crystal & symmetry & theory & result \\
\hline
zirconium monochloride & P-3m1 & r²SCAN+rVV10 & plasma frequency 2.27 eV; rms Fermi velocity 3.53 ×10⁵ m/s; resistivity times mean free path 34.3 ×10⁻¹⁶ Ω m²; lowest plasma frequency 0.15 eV; highest plasma frequency 2.78 eV; resistivity times mean free path along best axis 22.9 ×10⁻¹⁶ Ω m² \\
Y2Ir3Zn & R-3m & r²SCAN & plasma frequency 3.70 eV; rms Fermi velocity 3.86 ×10⁵ m/s; resistivity times mean free path 14.7 ×10⁻¹⁶ Ω m²; lowest plasma frequency 3.51 eV; highest plasma frequency 4.07 eV; resistivity times mean free path along best axis 13.9 ×10⁻¹⁶ Ω m² \\
Y6IrIn2 & Amm2 & r²SCAN & plasma frequency 2.48 eV; rms Fermi velocity 2.75 ×10⁵ m/s; resistivity times mean free path 26.2 ×10⁻¹⁶ Ω m²; lowest plasma frequency 1.42 eV; highest plasma frequency 3.78 eV; resistivity times mean free path along best axis 12.9 ×10⁻¹⁶ Ω m² \\
Hf2ZrNiPd3As4 & Pm & r²SCAN & plasma frequency 1.04 eV; rms Fermi velocity 2.95 ×10⁵ m/s; resistivity times mean free path 139 ×10⁻¹⁶ Ω m²; lowest plasma frequency 0.87 eV; highest plasma frequency 1.19 eV; resistivity times mean free path along best axis 99.6 ×10⁻¹⁶ Ω m² \\
Nb4Fe2In5 & P2/m & r²SCAN & plasma frequency 2.23 eV; rms Fermi velocity 3.13 ×10⁵ m/s; resistivity times mean free path 33.6 ×10⁻¹⁶ Ω m²; lowest plasma frequency 1.73 eV; highest plasma frequency 2.92 eV; resistivity times mean free path along best axis 20.3 ×10⁻¹⁶ Ω m² \\
K2TlTe2 & Ibam & r²SCAN+rVV10 & plasma frequency 1.20 eV; rms Fermi velocity 2.51 ×10⁵ m/s; resistivity times mean free path 95.1 ×10⁻¹⁶ Ω m²; lowest plasma frequency 0.63 eV; highest plasma frequency 1.87 eV; resistivity times mean free path along best axis 42.7 ×10⁻¹⁶ Ω m² \\
La2Pd9Ga & Cmmm & r²SCAN & plasma frequency 3.52 eV; rms Fermi velocity 4.59 ×10⁵ m/s; resistivity times mean free path 19.3 ×10⁻¹⁶ Ω m²; lowest plasma frequency 2.98 eV; highest plasma frequency 4.12 eV; resistivity times mean free path along best axis 14.3 ×10⁻¹⁶ Ω m² \\
Y7Rh3 & P63mc & r²SCAN & plasma frequency 1.15 eV; rms Fermi velocity 1.58 ×10⁵ m/s; resistivity times mean free path 63.1 ×10⁻¹⁶ Ω m²; lowest plasma frequency 1.08 eV; highest plasma frequency 1.27 eV; resistivity times mean free path along best axis 51.3 ×10⁻¹⁶ Ω m² \\
HfTaN & P4/nmm & r²SCAN & plasma frequency 5.16 eV; rms Fermi velocity 5.79 ×10⁵ m/s; resistivity times mean free path 11.5 ×10⁻¹⁶ Ω m²; lowest plasma frequency 5.12 eV; highest plasma frequency 5.19 eV; resistivity times mean free path along best axis 10.2 ×10⁻¹⁶ Ω m² \\
HfTi3Nb & P-1 & r²SCAN & plasma frequency 2.48 eV; rms Fermi velocity 1.92 ×10⁵ m/s; resistivity times mean free path 16.8 ×10⁻¹⁶ Ω m²; lowest plasma frequency 2.01 eV; highest plasma frequency 2.77 eV; resistivity times mean free path along best axis 14.4 ×10⁻¹⁶ Ω m² \\
Ti6NbIr5 & Cmmm & r²SCAN & plasma frequency 4.10 eV; rms Fermi velocity 4.56 ×10⁵ m/s; resistivity times mean free path 13.8 ×10⁻¹⁶ Ω m²; lowest plasma frequency 3.25 eV; highest plasma frequency 5.32 eV; resistivity times mean free path along best axis 8.21 ×10⁻¹⁶ Ω m² \\
Ba2Ag5Al4Ge & Amm2 & r²SCAN & plasma frequency 2.83 eV; rms Fermi velocity 4.93 ×10⁵ m/s; resistivity times mean free path 32.5 ×10⁻¹⁶ Ω m²; lowest plasma frequency 2.37 eV; highest plasma frequency 3.31 eV; resistivity times mean free path along best axis 24.8 ×10⁻¹⁶ Ω m² \\
La2Cu3SnGe4 & P-4m2 & r²SCAN & plasma frequency 3.19 eV; rms Fermi velocity 5.76 ×10⁵ m/s; resistivity times mean free path 31.5 ×10⁻¹⁶ Ω m²; lowest plasma frequency 1.31 eV; highest plasma frequency 3.80 eV; resistivity times mean free path along best axis 23.1 ×10⁻¹⁶ Ω m² \\
La2AgGa & Fm-3m & r²SCAN & plasma frequency 2.70 eV; rms Fermi velocity 3.14 ×10⁵ m/s; resistivity times mean free path 24.7 ×10⁻¹⁶ Ω m²; spin polarisation of current -15 % \\
SrMgCo2Ge2 & P-3m1 & r²SCAN & plasma frequency 3.20 eV; rms Fermi velocity 3.81 ×10⁵ m/s; resistivity times mean free path 20.5 ×10⁻¹⁶ Ω m²; lowest plasma frequency 0.95 eV; highest plasma frequency 3.86 eV; resistivity times mean free path along best axis 14.4 ×10⁻¹⁶ Ω m² \\
CrCo2Ni5 & Pbam & r²SCAN & plasma frequency 4.19 eV; rms Fermi velocity 2.57 ×10⁵ m/s; resistivity times mean free path 8.87 ×10⁻¹⁶ Ω m²; lowest plasma frequency 3.65 eV; highest plasma frequency 4.85 eV; resistivity times mean free path along best axis 6.56 ×10⁻¹⁶ Ω m² \\
Hf2Rh5Sb & Pbam & r²SCAN & plasma frequency 0.84 eV; rms Fermi velocity 2.69 ×10⁵ m/s; resistivity times mean free path 214 ×10⁻¹⁶ Ω m²; lowest plasma frequency 0.74 eV; highest plasma frequency 0.93 eV; resistivity times mean free path along best axis 173 ×10⁻¹⁶ Ω m² \\
TiFe2Co5 & I4/mmm & r²SCAN & plasma frequency 4.13 eV; rms Fermi velocity 3.06 ×10⁵ m/s; resistivity times mean free path 10.5 ×10⁻¹⁶ Ω m²; lowest plasma frequency 3.35 eV; highest plasma frequency 4.47 eV; resistivity times mean free path along best axis 9.22 ×10⁻¹⁶ Ω m² \\
TiAl2Si & I4/mmm & r²SCAN & plasma frequency 3.74 eV; rms Fermi velocity 4.13 ×10⁵ m/s; resistivity times mean free path 15.9 ×10⁻¹⁶ Ω m²; lowest plasma frequency 3.67 eV; highest plasma frequency 3.88 eV; resistivity times mean free path along best axis 15.6 ×10⁻¹⁶ Ω m² \\
La2Ru5Si4 & Fmmm & r²SCAN & plasma frequency 2.06 eV; rms Fermi velocity 4.06 ×10⁵ m/s; resistivity times mean free path 50.4 ×10⁻¹⁶ Ω m²; lowest plasma frequency 1.92 eV; highest plasma frequency 2.17 eV; resistivity times mean free path along best axis 43.6 ×10⁻¹⁶ Ω m² \\
Sc6MoAs2 & P-62m & r²SCAN & plasma frequency 1.04 eV; rms Fermi velocity 1.45 ×10⁵ m/s; resistivity times mean free path 72.1 ×10⁻¹⁶ Ω m²; lowest plasma frequency 0.86 eV; highest plasma frequency 1.12 eV; resistivity times mean free path along best axis 61.7 ×10⁻¹⁶ Ω m² \\
RbOsIrP2 & I-4m2 & r²SCAN & plasma frequency 2.89 eV; rms Fermi velocity 5.26 ×10⁵ m/s; resistivity times mean free path 33.1 ×10⁻¹⁶ Ω m²; lowest plasma frequency 0.77 eV; highest plasma frequency 3.50 eV; resistivity times mean free path along best axis 23.0 ×10⁻¹⁶ Ω m² \\
Th2Pt4BeSi3 & P-4m2 & r²SCAN & plasma frequency 3.78 eV; rms Fermi velocity 4.22 ×10⁵ m/s; resistivity times mean free path 15.3 ×10⁻¹⁶ Ω m²; lowest plasma frequency 2.56 eV; highest plasma frequency 4.26 eV; resistivity times mean free path along best axis 12.1 ×10⁻¹⁶ Ω m² \\
Hf3Ni2Pd2P4 & Pm & r²SCAN & plasma frequency 1.06 eV; rms Fermi velocity 2.30 ×10⁵ m/s; resistivity times mean free path 117 ×10⁻¹⁶ Ω m²; lowest plasma frequency 0.82 eV; highest plasma frequency 1.23 eV; resistivity times mean free path along best axis 94.6 ×10⁻¹⁶ Ω m² \\